Calculated properties

| compound | space group | system | theory | remark | result |
|---|---|---|---|---|---|
| Pb3SeTe2 | Cmmm | at 2 GPa | r2SCAN meta-GGA | - | DOS near EF (about ±0.2 eV) 0.451 states/eV per atom |
| orthorhombic Cd3Pt4Mn | Pmmm | keeping the MnPt4Zn3 lattice | HSE06 hybrid DFT | - | DOS near EF (about ±0.2 eV) 0.165 states/eV per atom; spin polarisation in the vicinity of the Fermi level -7.86 %; maximum spin magnetic moment on a single atom 4.320 Bohr magnetons |
| tetragonal Al5Rh2Ta | I4/mmm | pressurized to 6 GPa | r2SCAN meta-GGA | - | DOS near EF (about ±0.2 eV) 0.151 states/eV per atom; Voigt–Reuss–Hill shear modulus 114.6 GPa; modulus of elasticity (Hill average) 286.0 GPa; C11 327.0 GPa; C12 117.9 GPa; C13 131.8 GPa |
| NbRuCoAl | F-43m | - | HSE06 hybrid DFT | - | DOS near EF (about ±0.2 eV) 0.223 states/eV per atom; spin polarisation in the vicinity of the Fermi level 99.98 %; maximum spin magnetic moment on a single atom 1.541 Bohr magnetons |
| BaRh3Sn2 | P6/mmm | - | DFT (PBEsol) | - | DOS near EF (about ±0.2 eV) 0.378 states/eV per atom; Voigt–Reuss–Hill shear modulus 62.82 GPa; modulus of elasticity (Hill average) 160.1 GPa; C11 174.4 GPa; C12 52.26 GPa; C13 101.8 GPa |
| monoclinic Cr3TiC2N2 | C2/m | - | HSE06 hybrid DFT | - | DOS near EF (about ±0.2 eV) 0.141 states/eV per atom |
| cubic Cu3Li | Pm-3m | - | HSE12s | doubtful: the k-mesh, or the interpolation on it, may be too coarse | DOS near EF (about ±0.2 eV) 0.284 states/eV per atom; Fermi velocity averaged over the Fermi surface 10.23 10⁵ m/s |
| C15b Ni4YMg | - | uniaxial [110] strain of -2% | r2SCAN meta-GGA | - | DOS near EF (about ±0.2 eV) 0.752 states/eV per atom; strain-induced change in total energy 3.009 meV/atom; uniaxial stress σ (positive in tension) -3.469 GPa |
| orthorhombic Lu4CS3 | Cmmm | - | BLYP | - | DOS near EF (about ±0.2 eV) 0.262 states/eV per atom |
| WCu7 | Fm-3m | - | mBEEF | doubtful: a missing or small moment may come from starting with too little spin, or none | DOS near EF (about ±0.2 eV) 0.985 states/eV per atom |
| cubic Ni7Mn | Fm-3m | pressurized to 8 GPa | HSE06 hybrid DFT | - | DOS near EF (about ±0.2 eV) 0.349 states/eV per atom; spin polarisation in the vicinity of the Fermi level -31.17 %; maximum spin magnetic moment on a single atom 3.857 Bohr magnetons |
| tetragonal Au3Li2Er | P4/mmm | keeping the LaLi2Au3 lattice | MS-B86bl | doubtful: the cell isn't fully relaxed | DOS near EF (about ±0.2 eV) 1.025 states/eV per atom; spin polarisation in the vicinity of the Fermi level -69.23 %; maximum spin magnetic moment on a single atom 2.486 Bohr magnetons |